Calculated properties

Within PBEsol on HSE06 geometries, interstitial osmium (Osᵢ) in Si-I (q = +1, S = 1/2, near-D2d symmetry) (remark: sensitive to the k-mesh) is found to have a total spin population on the Os atoms of 0.28 electrons and a total spin population on the Si atoms of 0.73 electrons.